PBE+D3 run on Cu1 Zn1 [R-3m, rhombohedral], (11-20) face, 3.9-Å-thick slab finished: E_vac − EF = 4.02 eV
DFT (PBEsol) run on TaW [Cmmm], (100) surface, 11.2 Å film finished: E_vac − EF = 4.12 eV